DFT results

compound & space group & system & method & result \\
\hline
lead metaantimonate (PbSb2O6) & P-31m, No. 162 & wavelength: 589 & HSE06 with independent particles & α_HSE06(589 nm) 0 per μm; ion-clamped IPA dielectric constant computed on HSE06 bands 3.78; Abbe number from the HSE06 band structure 27.3 \\
YAlN2 & Pna21 & wavelength: 589 & HSE06 with independent particles & α_HSE06(589 nm) 0 per μm; ion-clamped IPA dielectric constant computed on HSE06 bands 4.85; Abbe number from the HSE06 band structure 23.9 \\
GaBiO3 & Pcca, No. 54 & wavelength: 589 & HSE06 with independent particles & α_HSE06(589 nm) 0 per μm; ion-clamped IPA dielectric constant computed on HSE06 bands 4.32; Abbe number from the HSE06 band structure 25.0 \\
scandium oxysulfide (Sc2O2S) & P6_3/mmc, No. 194 & wavelength: 589 & HSE06 with independent particles & α_HSE06(589 nm) 0 per μm; ion-clamped IPA dielectric constant computed on HSE06 bands 5.14; Abbe number from the HSE06 band structure 22.7 \\
TiBi2O5 & Cmc2_1, No. 36 & wavelength: 589 & HSE06 with independent particles & α_HSE06(589 nm) 0 per μm; ion-clamped IPA dielectric constant computed on HSE06 bands 4.63; Abbe number from the HSE06 band structure 24.6 \\
SrGa2As2 & P2/m & wavelength: 589 & HSE06 with independent particles & α_HSE06(589 nm) 6.15 per μm; ion-clamped IPA dielectric constant computed on HSE06 bands 10.59 \\
(C5H6N5)2Cl2·H2O & P2/c & wavelength: 589 & HSE06 with independent particles & α_HSE06(589 nm) 0 per μm; ion-clamped IPA dielectric constant computed on HSE06 bands 3.02; Abbe number from the HSE06 band structure 22.7 \\